{"compound": "wurtzite GaN", "system": "vacancy on the gallium sublattice adjacent to the fluorine interstitial (V(Ga)–F(i)), charge -1, spin 1/2, about C1 symmetry, nucleus: Ga with 4 N at 1.91 to 1.96 Å, 1.91 Å from the atom with the most spin", "method": "hybrid DFT (HSE06)", "remark": "the isotropic part lacks core polarization", "smallest-magnitude principal value of the ⁶⁹Ga hyperfine tensor [MHz]": -99.9, "⁶⁹Ga principal hyperfine coupling constant (second largest in magnitude) [MHz]": -103, "largest-magnitude principal value of the ⁶⁹Ga hyperfine tensor [MHz]": -103}